DFT results

Q: What does SCAN+rVV10 give for InGaAs2 (indium gallium arsenide) (Cm)?
A: The E_mix (ref. InAs and GaAs, both P63mc) is 9.701 meV per atom.